TiSe/6H-SiC (000-1) interface by r²SCAN -> interface energy 1.99 J/m²
Zr₂Ga/c-BN (110) interface by r²SCAN -> interface energy 2.18 J/m²
TiSi/Si (111) interface, with interfacial F by r²SCAN -> interface energy 0.45 J/m²
PdBi₂/AlGaN₂ (10-10) interface by r²SCAN -> interface energy 1.74 J/m²
CrP2 on β-Ga2O3(100) by r²SCAN -> interface energy 1.75 J/m²
TiNi₂Ga/Si (001) interface by r²SCAN -> interface energy 0.35 J/m²
Gd/4H-SiC (0001) interface by r²SCAN -> interface energy 0.63 J/m²
NiSi2 on Si(110), with segregated Te by r²SCAN -> interface energy 1.07 J/m²
Zn/CdSe (000-1) interface by r²SCAN -> interface energy 0.09 J/m²
RhAs on β-Ga2O3(-201) by r²SCAN -> interface energy 1.59 J/m²
HfZn₂/β-Ga₂O₃ (-201) interface by r²SCAN -> interface energy -2.38 J/m²
NiAs₂/Ge (001) interface by r²SCAN -> interface energy 0.92 J/m²
AuSb₂/SiGe (110) interface by r²SCAN -> interface energy 0.69 J/m²
VB₂/β-Ga₂O₃ (100) interface by r²SCAN -> interface energy 0.09 J/m²
MoAl₅/AlN (0001) interface by r²SCAN -> interface energy 1.82 J/m²
VPd₃/GaAs (001) interface by r²SCAN -> interface energy 0.37 J/m²